Simulation summary

dissociation of adsorbed MoOCl₄ into adsorbed MoCl₄ and O on B-precovered Mo(321) (16.2 B atoms per nm²), 1.11 nm² surface supercell / r2SCAN+rVV10//rev-vdW-DF2 (remark: the same calculation in rev-vdW-DF2 missed its lab check on clean surfaces' barriers; the search may have missed a lower arrangement of the layer; the barrier may be far too high, as the top wasn't joined to the reactant; no saddle, as the path falls straight to the products) / highest energy on the proposed pathway, relative to the vapor-phase reactant -3.52 eV
the reaction H2O2* → 2 OH* on Ir(111) precovered with 1.9 (MeCp) per nm², 1.61 nm² cell / optB88-vdW//rev-vdW-DF2 (remark: the same calculation in rev-vdW-DF2 missed its lab check on clean surfaces' barriers; any barrier to entering the layer is left out; no saddle was found on the path) / highest energy on the proposed pathway, relative to the vapor-phase reactant -0.73 eV
the reaction O3* → O2* + O* on Ru(0001) precovered with 1.9 (MeCp) per nm², 1.59 nm² cell / RPBE//rev-vdW-DF2 (remark: no saddle, as the path falls straight to the products; a reactant or product has no intact minimum) / highest energy on the proposed pathway, relative to the vapor-phase reactant -2.61 eV
the reaction SiH2F2* → SiHF2* + H* on Rh(211) / RPBE//rev-vdW-DF2 (remark: it probably has a faster way to split; no saddle, as the path falls straight to the products; a reactant or product has no intact minimum; further bonds break past the saddle) / highest energy on the proposed pathway, relative to the vapor-phase reactant -1.21 eV
loss of one H atom from adsorbed AlHCl2 to the Co(0001) surface, leaving AlCl2* and H* / rev-vdW-DF2 (remark: this method missed its lab check; no saddle, as the path falls straight to the products; the top lies below the separated reactants or products) / highest energy on the proposed pathway, relative to the vapor-phase reactant -1.87 eV
reaction NbF₅* → NbF₄* + F* on Si-terminated NbSi₂(101̄2) precovered with 13.7 F per nm², 1.53 nm² surface supercell / rev-vdW-DF2 (remark: this method missed its lab check on clean surfaces' barriers; the surface itself rearranges; the layer rearranges into a higher form than its reference, and a lower one may exist; may include a further rebuilding of the surface; no saddle, and the path may rise further) / highest energy on the proposed pathway, relative to the vapor-phase reactant 2.31 eV